First-principles data

compound  symmetry  theory  single-axis r.m.s. atomic displacement √⟨u²⟩ of In at T = 298 K (r2SCAN meta-GGA) [Å]
AgZn2InTe4  I-42m  r2SCAN, harmonic  0.1217